[r²SCAN with HSE06 band edges] InBi on InAlP2(001) (remark: this method failed its lab check): φBn = 1.36 eV, φBp = 0.87 eV
[r²SCAN with hybrid band edges] amorphous Ti0.9B0.1O1.19N0.51 on 4H-SiC (remark: a learned potential made the glass): VBO (semiconductor relative to the insulator) = 0.881 eV
[r²SCAN+rVV10 with HSE06 band edges] Ba2ZnN2 (001) with a NiS (11-20) overlayer (remark: this method failed a lab check: a barrier's change between two metals on one substrate): φBn = 0.97 eV, φBp = 0.22 eV
[r²SCAN+rVV10] interface between Rh (001) and Ca-terminated CaZrO3 (010) (orthorhombic perovskite type): interlayer distance at the interface = 2.29 angstrom
[DFT (r2SCAN)] GaN (000-1) with a NbIr3 overlayer: interfacial energy σ = 1.69 J/m2
[DFT (r2SCAN)] Si (110) with a ReSi overlayer, with interfacial Pt: interfacial energy σ = 0.97 J/m2
[r²SCAN+rVV10] BaNiF6 (11-20) on top of Ag2O (100): smallest cross-interface atomic separation = 2.21 angstrom, interface dipole potential step ΔV = 1.70 eV
[r²SCAN with HSE06 band edges] FeSi3/amorphous ZrO2 gate stack (remark: a learned potential made the glass; doubtful): φBp = 3.965 eV